DFT results

Hf3Sn2S2Se8 (#164), neutral vacant S site, 45-atom supercell, elemental reference states
functional: r2SCAN+D3(BJ)-ATM
remark: doubtful: it includes the strain energy of another functional's geometry
formation enthalpy: 1.7 eV

WMo5N6 (#155), neutral vacant Mo site (site 3 of 3), 48-atom supercell, elemental reference states
functional: GGA-PBEsol
formation enthalpy: -0.7 eV

KScSe2 (R-3m), neutral H interstitial, 28-atom cell, from the pure elements
functional: GGA-PBEsol
formation enthalpy: 1.5 eV

FeAlO4 (I41md), neutral Al vacancy, 36-atom cell, from the pure elements
functional: r2SCAN+rVV10
remark: not the ground state
formation enthalpy: 12.8 eV

TiBr2I (#38), neutral interstitial I, 32-atom supercell, elemental reference states
functional: r2SCAN+D3(BJ)
formation enthalpy: 1.3 eV

Mg4YPt2 (#136), neutral interstitial B atom, 28-atom supercell, elemental reference states
functional: AM05
remark: doubtful: it includes the strain energy of another functional's geometry
formation enthalpy: 0.8 eV

HfTiMoSi6 (#3), neutral Mo antisite on the Hf site, 36-atom supercell, elemental reference states
functional: r2SCAN+SOC
remark: doubtful: it includes the strain energy of another functional's geometry
formation enthalpy: 0.0 eV

Y4Al4O11 (#6), neutral interstitial Al, 38-atom supercell, elemental reference states
functional: r²SCAN
formation enthalpy: 7.8 eV

Si8Ge5Sn3 (#1), neutral vacant Ge site (site 2 of 5), 32-atom supercell, elemental reference states
functional: DFT-LDA
remark: doubtful: it includes the strain energy of another functional's geometry
formation enthalpy: 3.0 eV

GaAl5As3Sb3 (Cm), neutral Ga-on-Al antisite (site 2 of 5), 24-atom cell, from the pure elements
functional: SCAN+rVV10
remark: doubtful: it includes the strain energy of another functional's geometry
formation enthalpy: 0.1 eV

BaLaPd2Sb2 (#164), neutral vacant Pd site, 24-atom supercell, elemental reference states
functional: r²SCAN
formation enthalpy: 1.1 eV

V3Zn2N (#213), neutral interstitial O atom, 24-atom supercell, elemental reference states
functional: BEEF-vdW
formation enthalpy: -0.3 eV

LaScAl2 (#225), neutral vacant Sc site, 32-atom supercell, elemental reference states
functional: r²SCAN
remark: doubtful
formation enthalpy: 2.2 eV

Ti3VSi2Ge2 (Pmmm), neutral Ge vacancy, 32-atom cell, from the pure elements
functional: DFT-LDA
remark: doubtful: it includes the strain energy of another functional's geometry
formation enthalpy: 2.4 eV

PdCuAl2 (#123), neutral vacant Pd site, 32-atom supercell, elemental reference states
functional: optB88-vdW
remark: doubtful: it includes the strain energy of another functional's geometry
formation enthalpy: 1.2 eV

Mo2CrRuN4 (#156), neutral vacant Ru site, 32-atom supercell, elemental reference states
functional: SevenNet-0 (machine-learned potential)
formation enthalpy: -1.8 eV

MgSc6SnN8 (#111), neutral vacant N site (next to 3 Sc and 1 Sn), 32-atom supercell, elemental reference states
functional: HSE
formation enthalpy: 2.9 eV

Hf3Zr2C3N2 (#1), neutral vacant Hf site (site 3 of 3), 30-atom supercell, elemental reference states
functional: PET-OMat-S (machine-learned potential)
formation enthalpy: 7.7 eV

InGa2Al4N7 (#160), neutral vacant N site (site 4 of 7), 42-atom supercell, elemental reference states
functional: mBEEF
remark: doubtful: it includes the strain energy of another functional's geometry
formation enthalpy: 4.9 eV

PtPd12Bi3 (#123), neutral Pt antisite on the Pd site (site 3 of 5), 32-atom supercell, elemental reference states
functional: r2SCAN+SOC
remark: doubtful: it includes the strain energy of another functional's geometry
formation enthalpy: 0.4 eV

ScCo2NiC (#123), neutral C antisite on the Ni site, 30-atom supercell, elemental reference states
functional: r²SCAN
formation enthalpy: 1.3 eV

Nb6RhNi (#200), neutral Ni antisite on the Rh site, 32-atom supercell, elemental reference states
functional: r²SCAN
formation enthalpy: 1.1 eV

ZrGe (#63), neutral interstitial Ge, Zr-rich environment, 24 atoms per supercell
functional: GGA-PBEsol
formation enthalpy: 6.0 eV

CsVSe3 (#20), neutral vacant Cs site, 40-atom supercell, elemental reference states
functional: HSE
remark: doubtful: it includes the strain energy of another functional's geometry
formation enthalpy: 3.3 eV